DFT results

[r²SCAN+rVV10] vacuum-separated Hf₀.₅Zr₀.₅O₂ (201) slab containing 8 cation planes and constructed from the antipolar orthorhombic structure (space group Pbca), indexed on a 10.0 × 5.2 × 5.1 Å cell, Hf and Zr in alternate planes, with 3 H2O taken up on each face per 75 Å² cell (remark: not checked against measurements; sensitive to the arrangement of H): change from the bulk in the spacing between cation layers 7 and 8 (counted from the face with the higher vacuum level) = -6.1 %